First-principles data

Calculations on the (100) surface of Si3GeSn2 in I-4m2 (8.3 Å film, hydrogen-capped) with DFT (PBEsol) yield an ionization energy of 4.5 eV.
With DFT (PBE), we obtain for the NaMnF4(001) surface in P21/c, monoclinic (11.2 Å thin film) an ionization energy of 6.5 eV.